According to HSE, Sc substituting for Al or Ga at the AlAs/GaAs(001) interface (1.56×10¹⁴ per cm²) has a ΔE_seg (GaAs bulk → interface) of -0.11 eV, a ΔE_seg (AlAs bulk → interface) of 0.04 eV, a ΔE for solute transfer (bulk GaAs → bulk AlAs) of -0.15 eV and a shift in band alignment of AlAs with respect to GaAs of 0.04 eV.
At the r²SCAN+rVV10 level, ZnGeAs2(100) with an AlInAs2(001) [zincblende (100)] overlayer, fit 3 shows a closest atomic contact across the interface of 2.40 angstrom.